Calculated properties

Hf5CuSb3 (P63/mcm)
functional: r2SCAN+rVV10
net magnetic moment: 0.00 μB per atom

AlCuGeTe4 (I-4, No. 82)
functional: HSE06
calculated least direct gap: 1.33 eV
calculated band gap with spin-orbit coupling: 0.53 eV

HoCuS2 (holmium copper sulfide) (Pnma, No. 62)
functional: r2SCAN
remark: 4f moments left out
net magnetic moment: 0.00 μB per atom

Cu2ZnSiTe3S (Cm), Co on Si's site
functional: the study of a defect (r2SCAN, along one configuration coordinate)
width of the defect's emission band at half its height, at 300 K: 0.14 eV

MgZn4S5 (I-4)
functional: the study of doping limits (r2SCAN+rVV10, against HSE06's band edges)
p-type doping limit above the valence-band top: -0.18 eV
n-type doping limit below the conduction-band bottom: 0.29 eV

Rb2Pb2Se3 (rubidium lead selenide) (C2/c, No. 15)
functional: a fit to the RPA's screening (on r2SCAN's bands)
inverse range of the screening: 1.11 Å⁻¹

ZnMoN2 (zinc molybdenum nitride) (P63mc, No. 186), (10-10) surface plane
functional: r2SCAN
adsorption energy of O by r2SCAN: -1.942 eV

LaRh3Si2 (lanthanum rhodium silicide) (Imma, No. 74)
functional: r2SCAN
mean energy of a set of vacancies: 1.82 eV